Computed values

Calculations on the initial uptake of tetrakis(dimethylamido)molybdenum after the inhibitor (dimethylamino)trimethylsilane (100 Pa; a layer with a one-molecule gap in each cell wherever it stays) on bare W(110) surface versus an amorphous Si3N4 surface with 4.3 NH2 per nm² and 4.3 NH per nm² (precursor at 10 Pa) with transition-state theory on optB88-vdW//r2SCAN+rVV10 (no better than guessing on published processes) (remark: r2SCAN+rVV10 missed its lab check on sticking probabilities; first steps on ideal surfaces, not a film's selectivity; one patch of a glass that a learned potential made; the limits are for a further step that takes 1 s or no time; the reference surface relaxed to a lower form; the slab has a lower form; this approach missed its lab check on selectivity; uptake on W(110) may be too high) yield a lower limit of log_10[R_uptake(W(110))/R_uptake(Si3N4)] at 350 °C of 1.0 and a maximum log10 ratio of uptake rates, W(110) over Si3N4, at 350 °C (upper bound) of 4.6.